crystal & space group & case & method & remark & work function [eV] & experimental value \\
\hline
B20 nickel monosilicide(001) surface & - & 4.5 Å thick film & LDA & - & 4.92 & NiSi (Pnma): work function 4.84 eV (approximate value) \\
TiZrTe3(010) surface & P21/m, No. 11 & 9.5 Å thick film & vdW-DF3-opt2 & - & 4.69 & - \\
FeCo4Ni4 & I4/mmm & (001) surface, 6.9 Å film & HISS & doubtful: the k-mesh, or the interpolation on it, may be too coarse & 4.24 & - \\
PtSeTe(010) surface & P21/m, No. 11 & 5.9 Å thick film & r2SCAN & - & 5.22 & - \\
Y6Al2N & Fm-3m & (111) surface, 16.4 Å film & PBEsol & - & 3.56 & - \\
Ru5Cr8 & - & (10-11) film, ~8 Å thick & HSE06 & - & 4.51 & - \\
MnSnAgTe3 & - & (001) film, thickness ≈ 9 Å, indices referred to the ordered cell & r2SCAN & - & 5.00 & - \\
SnPdAuAg(11-20) surface & P3m1, No. 156 & 6.2 Å thick film & PBEsol & - & 4.47 & - \\
Rh8Ru(100) surface & I4/mmm, No. 139 & 12.0 Å thick film & HSE06 & - & 4.28 & - \\
TaRuSi & P21/m & (010) surface, 7.4 Å film & HSE06 & - & 4.51 & - \\
AgRu2Y4 & - & (0001) film, approximately 8 Å thick, indexed in the ordered unit cell, with Gd on the outermost Y sites & HSE06 & - & 2.57 & - \\
WTa5(010) surface & Cmmm, No. 65 & 20.8 Å thick film & BEEF-vdW & - & 4.98 & - \\